Computed values

compound  case  functional  remark  result
tetragonal P42/nmc Hf$_{0.5}$Zr$_{0.5}$O$_{2}$ with La substituting 12.5% of the cation sites and charge-compensating vacancies on 3.12% of the O sites  +2% biaxial strain relative to the polar phase's (111) plane, lowest-energy orientation for this phase, one Hf$_{14}$Zr$_{14}$La$_{4}$O$_{62}$ SQS cell  r2SCAN+rVV10  the tetragonal cell is distorted, and is tetragonal only on average  cell volume per cation 35.22 Å³; average in-plane normal stress, (σ$_{1}$ + σ$_{2}$)/2, tension positive 3.9 GPa
bare Mo(110)  MoO2Cl2 adsorbed on a full inhibitor layer of diethyl sulfide (bound by Et2S → C2H5S* + C2H5*; 2.6 per nm²), less one molecule per cell,, 1.54 nm² cell  r2SCAN+rVV10  the reference layer relaxed to a lower form  closest-contact distance r$_{min}$ from adsorbate Mo to surface Mo 2.61 Å; nearest-neighbor distance from the molecule's O to surface Mo 2.02 Å; vertical distance of the precursor's Mo above the undisturbed layer's highest heavy atom -1.7 Å; Bader net charge of the adsorbate -1.84 e
clean (111) surface of platinum  reaction MoO2Cl2 → MoO2Cl* + Cl*, lateral cell area 1.07 nm², under 10 Pa of gas  transition-state theory on optB88-vdW//r2SCAN+rVV10  r2SCAN+rVV10 missed its lab check on sticking probabilities; a higher saddle may lie on the way; a lower path may exist; its electronic state is in doubt; the adsorbed molecule has a nearly broken bond  k$_{B}$ T² d ln k/dT for the reaction from the adsorbed state at 250 °C 0.10 eV; log10 of the surface reaction rate constant relative to the adsorbed state, k in s⁻¹, T = 250 °C 12.2; log10(r$_{fwd}$ / s⁻¹) per site at 250 °C, reverse reaction neglected 4.2
the reaction Co(CO)(NO)* → Co(CO)* + NO* on Co(0001)  -  rev-vdW-DF2  -  length of the breaking Co-O bond in the transition state 2.83 Å; transition-state imaginary-mode wavenumber with immobile slab atoms, sign dropped 70 cm-1; Bader charge on the adsorbate in the transition state (net) -0.96 e; ΔZPE‡ (forward) -0.03 eV